DFT results

Within r2SCAN, K2Te [Fm-3m] is found to have a calculated band gap of 2.6 eV.